Computed values

Formula; Method; Shortest Ru(adsorbate)–Ru(surface) bond length [Å]; Closest C(ads)–Ru(surf) contact [Å]; C-H bond length of the adsorbed species [Å]; max. C-C bond length (adsorbate) [Å]; max. Ru-C bond length (adsorbate) [Å]
Ru(CH3C(CH)CHC(CH2)CH3) adsorbed on Ru(0001); rev-vdW-DF2; 2.30; 2.05; 1.15; 1.51; 2.44